Simulation summary

[HSE06 on r2SCAN+rVV10 geometries] single layer of SnS-type GeS, at +2% strain along the zigzag axis with the other axis held, uniform polarization reversal at fixed lattice (remark: not checked against measurements; not at this method's own saddle): energy barrier for polarization reversal = 543.60 meV per 4-atom cell